DFT results

K₂GeAs₂ [Ibam, #72] | rev-vdW-DF2 | theoretical band gap: 0.8 eV
La3BiO3 [P42/mnm] | hybrid DFT (HSE06) | theoretical band gap: 0.8 eV
HfGe₂₄Si₁₁O₇₂ [P222, #16] | hybrid DFT (HSE06) | theoretical band gap: 5.8 eV
AcAsS [C2/m, #12] | hybrid DFT (HSE06) | theoretical band gap: 1.0 eV
CdNa₃SbO₅ [P1̄, #2] | hybrid DFT (HSE06) | theoretical band gap: 3.5 eV
BaH₂S₄ [P2₁, #4], start: r²SCAN | GW (G0W0 from r2SCAN) | theoretical band gap: 3.3 eV
MgGeTa₂Mo₂O₁₂ [Cmmm, #65] | hybrid DFT (HSE06) | theoretical band gap: 1.5 eV
ZnKAs [P6₃/mmc, #194] | G0W0 with spin-orbit coupling | theoretical band gap: 1.4 eV
Ga4SbAs3 [P-43m] | hybrid DFT (HSE06) | theoretical band gap: 0.8 eV; vs observed: GaAs0.75Sb0.25 (alloy, F-43m): band gap = 1.08 eV (film, 300 K, photoemission)
Y4Zr5W2C8 [P2/m] | DFT (r2SCAN) | theoretical band gap: 0.0 eV
HfGdKO₄ [P4̄2₁m, #113] | hybrid DFT (HSE06) | theoretical band gap: 5.3 eV
Ba4As2Te [Pnma] | hybrid DFT (HSE06) | theoretical band gap: 1.7 eV